## magnesium zinc oxide (Mg$_5$Zn$_2$O$_7$) [C2/m, monoclinic], biaxially strained by +3% in the (100) plane
TPSS results
m$_e$*: 0.27 m0

## WMoS3Se [Cm], -1% biaxial strain in the (100) plane
PBE+D3(BJ) results
remark: doubtful
m$_e$*: 0.52 m0

## HfSiO$_4$ [P$\bar{4}$2$_1$m, tetragonal], under an applied pressure of 5 GPa
WC results
m$_e$*: 1.50 m0

## potassium gold sulfide (KAu$_3$S$_2$) [C2/m, monoclinic], uniaxial strain ε = +2.25% along [001]
DFT-r2SCAN results
m$_e$*: 0.38 m0